DFT results

- 4H-silicon carbide, gold interstitial defect (Au_i), 4H host, defect of charge +1 at the Si site having 4 C atoms between 1.89 and 1.90 Å away: r2SCAN meta-GGA (remark: such values missed their lab check; the frozen core may make Si's shifts 10 to 20% too large) initial-state Si 2p binding-energy shift from the perfect crystal (mean over 2 atoms 4.7 Å from the defect's centre) 0.97 eV
- disilicon dinitride oxide [Cmc21, orthorhombic], copper substitutional on silicon (Cu_Si), q = -3: r2SCAN meta-GGA (remark: such values missed their lab check; the frozen core may make Si's shifts 10 to 20% too large) initial-state Si 2p binding-energy shift from the perfect crystal (mean over 2 atoms 2.9 Å from the defect's centre) -2.54 eV, initial-state Si 2p binding-energy shift from the perfect crystal (one atom 3.0 Å from the defect's centre, the lower in value of 2 sorts there) -2.61 eV, initial-state Si 2p binding-energy shift from the perfect crystal (mean over 2 atoms 3.0 Å from the defect's centre, the higher in value of 2 sorts there) -2.52 eV, initial-state Si 2p binding-energy shift from the perfect crystal (one atom 3.1 Å from the defect's centre, the lower in value of 2 sorts there) -2.74 eV, initial-state Si 2p binding-energy shift from the perfect crystal (one atom 3.1 Å from the defect's centre, the higher in value of 2 sorts there) -2.52 eV